When the reaction N-H* + BCl3 → N-BCl2* + HCl (first ligand exchange) on β-Si3N4 (0001) surface with NH2 and NH densities of 6.0 and 6.0 nm⁻², respectively (surface supercell of 1.50 nm²) is calculated with r2SCAN+rVV10 (remark: the saddle may be that of another motion), the zero-point correction to the activation barrier (from the adsorbed state) is -0.02 eV and the zero-point correction to the transition-state energy (relative to the separated reactants) is 0.07 eV.
We ran r2SCAN+rVV10 on the reaction SiH2* → Si* + H2(g) (elimination from an adsorbed fragment; the group's H leaves with one of its own H atoms) bridging neighbouring atoms of two dimers in one row (Ge and Ge) on otherwise H-covered Si(001)-2×1, with its top layer of Ge (2.36 nm² cell) and found that its zero-point correction to the activation barrier is -0.12 eV and its zero-point correction to the reaction energy (to the separated products) is -0.15 eV.
When the etch step (*Si)SiI3 + HF(g) + H2O(g) → *SiH + H2O(g) + SiI3F(g) (HF breaking the last Si-Si back bond, with H2O as the proton's relay) on Si(111) with a monolayer of H (one on each outermost Si atom) (in-plane cell area of 1.15 nm²) is calculated with r2SCAN+rVV10 (remark: the saddle covers only part of the step), the zero-point correction to the activation barrier (from the adsorbed state) is -0.01 eV and the zero-point correction to the transition-state energy (relative to the separated reactants) is 0.12 eV.
We ran r2SCAN+rVV10 on the etch step *RuO3 + *Cl → RuO3Cl(g) (the Ru is an adatom, and takes Cl from the terrace) on Ru(0001) with a terrace Cl density of 4.0 per nm² (cell area 1.01 nm²) (remark: a structure isn't fully relaxed) and found that its zero-point correction to the activation barrier is -0.05 eV.
We ran r2SCAN+rVV10 on the reaction Si2H6(g) → SiH3* + SiH3* (dissociative adsorption; the two halves go to facing atoms of two dimer rows) at whichever two nearby dimer atoms give the lowest path (bare Ge and bare Ge) on clean Ge(001)-2×1 at an in-plane strain of +1.5% (surface supercell of 2.64 nm²) and found that its zero-point correction to the activation barrier (from the adsorbed state) is -0.05 eV, its zero-point correction to the transition-state energy (relative to the separated reactants) is -0.03 eV and its zero-point correction to the adsorption energy before reaction is 0.03 eV.
We ran r2SCAN+rVV10 on the reaction Hf-O-H* + ZnEt2 → Hf-O-ZnEt* + C2H6 (next cycle's ligand exchange; following O-H* + HfCl4 → O-HfCl3* + HCl and then O-HfCl3* + H2O → O-HfCl2(OH)* + HCl and then O-HfCl2(OH)* + H2O → O-HfCl(OH)2* + HCl and then O-HfCl(OH)2* + H2O → O-Hf(OH)3* + HCl; the grafted Hf is bonded to one O and one OH of the surface) on α-cristobalite SiO2(101) with single silanols (one OH per surface Si) at 4.9 per nm² (surface supercell of 1.63 nm²) and found that its zero-point correction to the activation barrier (from the adsorbed state) is -0.12 eV, its zero-point correction to the transition-state energy (relative to the separated reactants) is -0.08 eV, its zero-point correction to the adsorption energy before reaction is 0.04 eV and its zero-point correction to the reaction energy (from the separated reactants to the separated products) is 0.03 eV.
When the etch step *CoI + *I → CoI2(g) (the Co is an adatom, and takes I from the terrace) on Co(0001) with 1.2 I per nm² on its terrace (0.84 nm² cell) is calculated with r2SCAN+rVV10, the zero-point correction to the activation barrier is 0.00 eV.
When the reaction C2H5* → H* + C2H4(g) (β-hydride elimination; the group's β H atom goes to the C atom that bore the alkyl) at two neighbouring atoms of a step's edge (C-C2H5 and C-H) on 4H-polytype SiC, (0001) surface with bilayer steps, remaining dangling bonds terminated by H (surface supercell of 2.62 nm²) is calculated with r2SCAN+rVV10, the zero-point correction to the activation barrier is -0.21 eV and the zero-point correction to the reaction energy (to the separated products) is -0.17 eV.
When the etch step CF4(g) → CF3 (on 1 Ga and 1 N) + F (on 1 Ga) (CF4 breaking its C-F bond) on clean (10-10) facet of GaN (in-plane cell area of 0.99 nm²) is calculated with r2SCAN+rVV10, the zero-point correction to the activation barrier (from the adsorbed state) is -0.04 eV, the zero-point correction to the transition-state energy (relative to the separated reactants) is -0.03 eV, the zero-point correction to the adsorption energy before reaction is 0.01 eV and the zero-point correction to the reaction energy (from the separated reactants to the product) is 0.00 eV.
We ran r2SCAN+rVV10 on the ligand transfer F* + Zn(CH3)2 → CH3* + ZnF(CH3), which hands CH3 to a top Al atom (originally bonded to 6 F) on (01-12) surface of α-AlF3 at its hexacoordinate site (cell area 1.92 nm²) (remark: the saddle may be that of another motion) and found that its zero-point correction to the activation barrier (from the adsorbed state) is -0.05 eV and its zero-point correction to the transition-state energy (relative to the separated reactants) is 0.02 eV.
When the reaction NH3(g) → NH2* + H* (dissociative adsorption; NH2 goes to the Al atom and H to the N atom) at two bonded surface atoms (bare Al and bare N) on bare AlN(11-20) (surface supercell of 1.07 nm²) is calculated with r2SCAN+rVV10, the zero-point correction to the activation barrier (from the adsorbed state) is -0.16 eV, the zero-point correction to the transition-state energy (relative to the separated reactants) is -0.03 eV, the zero-point correction to the adsorption energy before reaction is 0.13 eV and the zero-point correction to the reaction energy (from the separated reactants to the product) is 0.05 eV.
We ran r2SCAN+rVV10 on the reaction Pb (adatom) + Ge (top layer) → Pb (top layer) + Ge (adatom) (an adatom's exchange into the top layer) on clean Si(001)-(2×1) with a top layer of Ge (surface supercell of 2.36 nm²) (remark: a structure isn't fully relaxed; its electronic state is in doubt) and found that its zero-point correction to the activation barrier is -0.02 eV.
We ran r2SCAN+rVV10 on the etch step *HfF4 + HCl(g) → *HfF4-Cl + H (on 1 O) (HCl splitting its H-Cl bond) on amorphous HfO2 with 6.7 F/nm² (starting geometry around one Hf atom: Hf-O bonds of 1.96, 2.03, 2.03 Å, Hf-F bonds of 2.16, 2.18, 2.25, 2.43 Å, in a cell of 1.19 nm²) (remark: one patch of a glass that a learned potential made; one site of one small amorphous model; the saddle covers only a later part of the step; the saddle may be that of another motion; the surface is metastable, as it has a lower form) and found that its zero-point correction to the activation barrier (from the start of the path) is -0.01 eV and its zero-point correction to the transition-state energy (relative to the separated reactants) is 0.15 eV.
When the reaction Mg (adatom) + Ga (top layer) → Mg (top layer) + Ga (adatom) (an adatom's exchange into the top layer) on bare GaN(10-10) (surface supercell of 1.32 nm²) is calculated with r2SCAN+rVV10, the zero-point correction to the activation barrier is -0.02 eV and the zero-point correction to the reaction energy is 0.01 eV.
When the etch step CF3I(g) → CF3 (on 1 O and 1 Ti) + I (on 1 Ti) (CF3I breaking its C-I bond) on pristine rutile TiO2(110) (cell area 1.15 nm²) is calculated with r2SCAN+rVV10 (remark: sensitive to the slab's thickness), the zero-point correction to the activation barrier (from the adsorbed state) is -0.02 eV, the zero-point correction to the transition-state energy (relative to the separated reactants) is -0.01 eV, the zero-point correction to the adsorption energy before reaction is 0.01 eV and the zero-point correction to the reaction energy (from the separated reactants to the product) is 0.05 eV.
When the reaction (O)2Zr(NEtMe)2* + H2O → (O)2Zr(NEtMe)(OH)* + HNEtMe (co-reactant's ligand exchange; following O-H* + Zr(NEtMe)4 → O-Zr(NEtMe)3* + HNEtMe and then O-H* + O-Zr(NEtMe)3* → (O)2Zr(NEtMe)2* + HNEtMe; the grafted Zr is bonded to four O of the surface) on hydroxylated monoclinic ZrO2(-111), with 4.5 bridging OH per nm² (1.33 nm² cell) is calculated with r2SCAN+rVV10 (remark: the reference surface relaxed to a lower form), the zero-point correction to the activation barrier (from an intermediate) is -0.01 eV, the zero-point correction to the transition-state energy (relative to the separated reactants) is 0.01 eV, the zero-point correction to the adsorption energy before reaction is 0.11 eV and the zero-point correction to the reaction energy (from the separated reactants to the separated products) is 0.13 eV.
We ran r2SCAN+rVV10 on the reaction SiH2Cl2(g) → SiH2Cl* + Cl* (dissociative adsorption) at the two atoms of one dimer (bare Si and bare Si) on Si(001)-(2×1):H with one Sb atom immediately below the reaction site, which is itself not part of the H coverage (surface supercell of 2.36 nm²) and found that its zero-point correction to the activation barrier (from the adsorbed state) is -0.01 eV, its zero-point correction to the transition-state energy (relative to the separated reactants) is 0.01 eV, its zero-point correction to the adsorption energy before reaction is 0.01 eV and its zero-point correction to the reaction energy (from the separated reactants to the product) is 0.02 eV.